- Ba2CdP2 (Cmc21): r2SCAN hole conductivity effective mass (directional harmonic mean) 0.404 m_0
- InSb3STe5 (Cm): vdW-DF3-opt2 (remark: doubtful: the gap is so narrow that the bands may be inverted) hole conductivity effective mass (directional harmonic mean) 0.256 m_0
- ordered GeS0.25Se0.75 (Cmc21), nanosheet, number of layers: 2: HLE16 hole conductivity effective mass (directional harmonic mean) 0.404 m_0
- In3GaAl2As2Sb4 (P1): r2SCAN hole conductivity effective mass (directional harmonic mean) 0.102 m_0, median energy of optical excitations 3.540 eV, Ga2AlAsSb2–In2AlAsSb2 mixing energy (Cm endmembers as reference) 0.286 meV atom⁻¹
- RbKLiAs (P21/m): HSEsol (remark: doubtful) hole conductivity effective mass (directional harmonic mean) 3.584 m_0
- BaCaAs2 (P-6m2): TASK hole conductivity effective mass (directional harmonic mean) 0.788 m_0
- SrAl2Ge2O8 (P-3): r2SCAN (remark: doubtful) hole conductivity effective mass (directional harmonic mean) 5.882 m_0
- RhTeBr (P21/m): EV93 (remark: doubtful) hole conductivity effective mass (directional harmonic mean) 0.386 m_0